Calculated properties

HSE06 with spin–orbit coupling predicts that holes in YSc(AsO4)2 (I-4m2) has a thermoelectric power at 900 K and a carrier density of 1e+18 cm⁻³ of 867 μV/K, a thermoelectric power at 900 K and a carrier density of 1e+19 cm⁻³ of 669 μV/K, a thermoelectric power at 900 K and a carrier density of 1e+20 cm⁻³ of 471 μV/K and a thermoelectric power at 900 K and a carrier density of 1e+21 cm⁻³ of 275 μV/K. r²SCAN gives HfTiSi2O8 (I-4m2) a one-dimensional rms displacement of Hf atoms at 0 K of 0.026 angstrom, a one-dimensional rms displacement of Ti atoms at 0 K of 0.038 angstrom, a one-dimensional rms displacement of Si atoms at 0 K of 0.038 angstrom and a one-dimensional rms displacement of O atoms at 0 K of 0.054 angstrom. HSE06 with spin–orbit coupling predicts that electrons in Ca6Ge2O (Fm-3m) has a thermoelectric power at room temperature and a carrier density of 1e+18 cm⁻³ of -375 μV/K, a thermoelectric power at room temperature and a carrier density of 1e+19 cm⁻³ of -187 μV/K, a thermoelectric power at room temperature and a carrier density of 1e+20 cm⁻³ of -57 μV/K and a thermoelectric power at room temperature and a carrier density of 1e+21 cm⁻³ of -36 μV/K. r2SCAN with spin–orbit coupling predicts that CaBiO3 (R3, No. 146) (remark: The undoped crystal's own electrons and holes change the coefficient by 10 μV/K or more up to 10¹⁹ per cm³ at 900 K, and the second set's often at heavier doping and lower temperature too. Those values hang on the gap, and on giving electrons and holes the same relaxation time. r2SCAN usually makes a gap too narrow. HSE06 gives these bands a gap of 1.66 eV) has an intrinsic σ/τ at 600 K of 0.00039 ×10¹⁸ per Ω m s and an intrinsic σ/τ at 900 K of 0.023 ×10¹⁸ per Ω m s. r2SCAN+U and HSE06 predicts that K2Co(SeO3)2 (C2/m) has a frequency of the highest polar LO mode of 825 cm⁻¹. r²SCAN predicts that tetragonal MgH2 (at 600 K) has an a-axis lattice thermal conductivity of a single 100 nm grain of 9.9 W/mK, a lattice thermal conductivity along the b axis within a single 100 nm grain of 9.9 W/mK and a lattice contribution to the thermal conductivity along c within one grain of size 100 nm of 15 W/mK. HSE06 with spin–orbit coupling predicts that Rh2TeO6 (P42/mnm, No. 136) has an intrinsic σ/τ at 900 K of 0.0024 ×10¹⁸ per Ω m s. HSE06 predicts that monoclinic Li2MnO3 has a high-frequency relative permittivity of 4.78, a refractive index of 2.19, an optical birefringence of 0.420, a below-bandgap Fresnel reflectance of 0.139 and an optical polarizability of 6.57 Å³ per formula unit. r²SCAN predicts that Cu2O(SeO3) (P21/c, No. 14) has a relative change in cell parameter a (%) for a relative volume change of 1% of 0.16, a relative change in lattice constant b (%) for a volume expansion of 1% of 0.33 and an axial strain εc (%) at a volume strain of 1% of 0.43. r2SCAN+rVV10 and r2SCAN predicts that CuInGa4Se8 (P-42m) has a frequency of the most intense IR-active phonon of 250 cm⁻¹, an integrated IR intensity (strongest peak) of 690 km/mol, a ΣI_IR of 2583 km/mol and a frequency of the highest polar LO mode of 285 cm⁻¹. r2SCAN+rVV10 predicts that ordered FeTe0.25Se0.75 (Amm2, No. 38) has a one-dimensional rms displacement of Fe atoms at 0 K of 0.047 angstrom, a one-dimensional rms displacement of Te atoms at 0 K of 0.040 angstrom and a one-dimensional rms displacement of Se atoms at 0 K of 0.045 angstrom. r²SCAN gives AgGa(SeO4)2 (C2/m, No. 12) (at 300 K) a κ-weighted median phonon group velocity for transport along the most conductive direction of 1.9 km/s and a median τph (heat carriers, highest-κ direction) of 0.79 ps.